First-principles data

At the LDA level, Ti₃Au₂In (P4/mmm, #123) (remark: doubtful: it includes the strain energy of another functional's geometry) shows a heat of formation of -0.36 eV atom⁻¹. At the LDA level, CoIrAl (F-43m, #216) (remark: doubtful: it includes the strain energy of another functional's geometry) shows a heat of formation of 0.00 eV atom⁻¹.